Simulation summary

| Formula | Case | Method | Remark | Result |
|---|---|---|---|---|
| bare NiSi(010), in the setting Pnma, whose b is the shortest axis | C atom (bonded to H and 2 C, and to Si of the surface; one of 3 alike) of intact adsorbed aniline, coverage 0.89 per nm² | RPBE ΔSCF on r2SCAN+rVV10 geometries | not checked against measurements; the thin slab distorts; the surface is metastable, as it has a lower form | core-level C 1s binding-energy shift (relative to C bonded to H and 2 C in gaseous aniline, a mean over 3 such atoms, after adding the adsorbate-free surface's work function) -0.52 eV |
| a-SiO2 functionalized with OH at 4.1 groups/nm² | C atom (in C12H34N4Zr; bonded to 3 H and N; one of 4 alike) of reacted Zr(NEtMe)4 (turned into C12H34N4Zr (with H2 from the slab, on O)), coverage 0.69 per nm² | HSE06 ΔSCF on r2SCAN+rVV10 geometries | not checked against measurements; one small patch, and a learned potential made the glass; the surface is metastable, as it has a lower form; other products may be lower | core-level C 1s binding-energy shift (relative to C bonded to 3 H and N in gaseous Zr(NEtMe)4, a mean over 4 such atoms) 0.74 eV |
| clean Al(111) surface | C atom (in C5H7CuO2; bonded to 3 H and C; one of 2 alike) of the adsorbed product of the step Cu(acac)2 → Cu(acac)* + acac*, coverage 0.91 per nm² | r2SCAN ΔSCF on r2SCAN+rVV10 geometries | not checked against measurements; the product may have lower forms | core-level C 1s binding-energy shift (relative to C bonded to 4 H in gaseous CH4, after adding the adsorbate-free surface's work function) -1.24 eV; initial-state part of the C 1s shift (relative to C bonded to 4 H in gaseous CH4, after adding the adsorbate-free surface's work function) 1.63 eV; final-state (screening) part of the C 1s shift (relative to C bonded to 4 H in gaseous CH4, after adding the adsorbate-free surface's work function) -2.87 eV |
| clean Pd(111) surface | C atom (bonded to H and 2 C, and to Pd of the surface) of intact adsorbed hexafluoroacetylacetone (enol), coverage 0.95 per nm² | RPBE ΔSCF on r2SCAN+rVV10 geometries | not checked against measurements | core-level C 1s binding-energy shift (relative to C bonded to H and 2 C in gaseous Hhfac, after adding the adsorbate-free surface's work function) -2.21 eV |
| Ru(0001) with a quarter monolayer of atomic oxygen adsorbed at hcp hollows in a (2×2) arrangement | C atom (bonded to 3 H and C) of intact adsorbed Si(nPr)(OMe)3, coverage 0.57 per nm² | PBEsol ΔSCF on r2SCAN+rVV10 geometries | not checked against measurements | core-level C 1s binding-energy shift (relative to C bonded to 3 H and C in gaseous Si(nPr)(OMe)3, after adding the adsorbate-free surface's work function) -0.72 eV |
| chlorinated (0001) surface of α-Al2O3 carrying 5.1 terminal (singly bonded) Cl and 5.1 bridging OH per nm² | C atom (in C4H10AlO; bonded to 3 H and Al) of the adsorbed product of the step O-H* + AlMe2(OiPr) → O-AlMe(OiPr)* + CH4, coverage 0.73 per nm² | HSE06 ΔSCF on r2SCAN+rVV10 geometries | not checked against measurements; the product may have lower forms | core-level C 1s binding-energy shift (relative to C bonded to 3 H and Al in gaseous AlMe2(OiPr)) 0.03 eV |
| clean W(110) surface | C atom (in C12H30MoN4; bonded to N and 3 C; one of 2 alike) of reacted Mo(NtBu)2(NMe2)2 (split into C10H24MoN3 (on W) and C2H6N (on W)), coverage 0.67 per nm² | r2SCAN ΔSCF on r2SCAN+rVV10 geometries | not checked against measurements; other products may be lower | core-level C 1s binding-energy shift (relative to C bonded to N and 3 C in gaseous Mo(NtBu)2(NMe2)2, after adding the adsorbate-free surface's work function) -0.23 eV; initial-state part of the C 1s shift (relative to C bonded to N and 3 C in gaseous Mo(NtBu)2(NMe2)2, after adding the adsorbate-free surface's work function) 1.58 eV; final-state (screening) part of the C 1s shift (relative to C bonded to N and 3 C in gaseous Mo(NtBu)2(NMe2)2, after adding the adsorbate-free surface's work function) -1.81 eV |
| adsorbate-free Ge(100) with buckled Ge-Ge dimers in a p(2×2) arrangement | C atom (in C9H17N2Zr; bonded to H, 2 C and Zr; one of 5 alike) of the adsorbed product of the step ZrCp(NMe2)3 → Zr(C5H5)(NMe2)2* + NMe2*, coverage 0.78 per nm² | HSE06 ΔSCF on r2SCAN+rVV10 geometries | not checked against measurements; the product may have lower forms; less sure, as electrons probably drifted into a level that the hole pulls down | core-level C 1s binding-energy shift (relative to C bonded to H, 2 C and Zr in gaseous ZrCp(NMe2)3) 0.09 eV |